Computed values

NiCu2O4 (C2/m) | HSE06 | sizes of the largest moments within atomic spheres (Ni): 1.67 μB
Be2PdZr2 (P4/mbm) | r²SCAN | states at the Fermi level per eV per atom of its element (Zr 4d): 0.93 | states at the Fermi level per eV per atom of its element (Pd 4d): 0.21
Sc4GeTe4 (C2/m) | r²SCAN+rVV10 | volume: 27 Å³ per atom
YDy2TbN4 (P2/m) | r²SCAN | hole mass (along b): 0.48 m_e | hole mass (at 8° from [101]): 0.50 m_e | hole mass (at 8° from [10−1]): 0.51 m_e